* BePO₃F [P2₁]: r2SCAN+rVV10 formation enthalpy -2.78 eV/atom
* La2PdPtBi2 [I-42d]: r2SCANh formation enthalpy -1.23 eV/atom